Calculated properties

We ran HSE06 on r2SCAN geometries on an interstitial Y in organosilicate glass (SiCOH) with CH$_2$ making up a quarter of the inter-silicon bridges (q = +1, mean over supercells) (remark: not checked against measurements; the glass is a bond-switching model; a lower path may be missing) and found that its migration barrier over 10 Å from the lowest-energy site is 3.32 eV.

When an extra Rh atom in amorphous ZrSiO4 (charge 0, mean over cells) is calculated with r2SCAN+rVV10 on r2SCAN geometries (remark: not checked against measurements; a learned potential made the glass), the migration barrier over 10 Å from the lowest-energy site is 1.43 eV.

When an added Ir atom in a-Ta$_3$N$_5$ (q = +2, mean over supercells) is calculated with DD-PBE0 on r2SCAN geometries (remark: not checked against measurements; a learned potential made the glass; a lower path may be missing; charge or spin leaves the guest in some cells), the migration barrier over 10 Å from the lowest-energy site is 2.54 eV.

When an added Rh atom in a-GeSe (q = +1, mean over supercells) is calculated with r2SCAN+rVV10 on r2SCAN geometries (remark: not checked against measurements; a learned potential made the glass; a saddle is unconfirmed), the migration barrier over 10 Å from the lowest-energy site is 2.26 eV.

We ran HSE06 on r2SCAN geometries on an added Cr atom in a-SiN:H (H content 20 at.%) (q = 0, mean over supercells) (remark: not checked against measurements; the glass is a bond-switching model; a lower path may be missing; the guest binds to a flaw of the glass in some cells) and found that its migration barrier over 10 Å from the lowest-energy site is 2.70 eV.

When an added Ni atom in a-AlN (q = +1, mean over supercells) is calculated with DD-PBE0 on r2SCAN geometries (remark: not checked against measurements; a learned potential made the glass; a lower path may be missing), the migration barrier over 10 Å from the lowest-energy site is 2.55 eV.

We ran DD-PBE0 on r2SCAN geometries on an extra Ni atom in amorphous La2Hf2O7 (charge +1, mean over cells) (remark: not checked against measurements; a learned potential made the glass) and found that its migration barrier over 10 Å from the lowest-energy site is 1.30 eV.